{"compound": "Ti3VC2", "space_group": "R-3m", "system": "cell parameters taken from Ti3TaC2", "method": "HSE06 hybrid DFT", "calculated band gap Eg [eV]": 0.00}
{"compound": "InSnSb", "space_group": "F-43m", "system": "on the lattice of InSnBi", "method": "HSE06 hybrid DFT", "lowest zone-centre optic mode frequency (negative when imaginary) [cm^-1]": 66.30}
{"compound": "SnPtS3Se", "space_group": "Cm", "method": "HSE06 hybrid DFT", "calculated minimum direct energy gap [eV]": 1.859}
{"compound": "MoSi2-type Au2Al", "space_group": "I4/mmm", "system": "(001)-plane biaxial strain: -0.5%", "method": "EAM (force field)", "atomic volume [Å³ per atom]": 17.4}
{"compound": "TiNbMo4", "space_group": "P-3m1", "method": "r2SCAN meta-GGA", "mass per unit volume [g cm⁻³]": 9.100, "average nearest-neighbor distance [Å]": 2.725, "a-axis length [Å]": 4.454, "unit-cell parameter c [Å]": 5.571, "mean distance d_avg of the 8 nearest atoms from the Ti site [Å]": 2.751}
{"compound": "HgZn2SeTe2", "space_group": "Imm2", "method": "r2SCAN meta-GGA", "heat of formation [eV/atom]": -0.50}
{"compound": "Sc3ZrCu2", "space_group": "P4/mmm", "system": "(001)-plane biaxial strain: +2.4%", "method": "r2SCAN meta-GGA", "DOS near EF (about ±0.2 eV) [states/eV per atom]": 0.852, "mean in-plane stress (negative in compression) [GPa]": 3.266}
{"compound": "Sc4TiO8", "space_group": "C2/m", "system": "(010) in-plane biaxial strain of +1.5%, no out-of-plane cell relaxation", "method": "DD-r2SCANH", "calculated band gap Eg [eV]": 5.21}
{"compound": "Zr2VMoGa2", "space_group": "P-4m2", "method": "r2SCAN meta-GGA", "lowest zone-centre optic mode frequency (negative when imaginary) [cm^-1]": 115.4}
{"compound": "Ag3SbO4", "space_group": "R3c", "method": "DFT-LDA", "remark": "doubtful", "DOS near EF (about ±0.4 eV) [states/eV per atom]": 0.377}
{"compound": "AuAgZnIn", "space_group": "F-43m", "method": "DFT (PBEsol)", "remark": "without LO-TO splitting", "highest phonon wavenumber at q = 0 (without LO–TO splitting) [cm^-1]": 139}
{"compound": "CdMg4Se4Te", "space_group": "Imm2", "method": "DFT (PBEsol)", "arithmetic mean of the Voigt and Reuss shear moduli [GPa]": 14.25, "aggregate Young's modulus Y (VRH) [GPa]": 38.74, "Poisson's ratio (Hill)": 0.359, "vL (polycrystal) [km s⁻¹]": 4.071, "transverse acoustic velocity vT in polycrystalline form [km s⁻¹]": 1.910}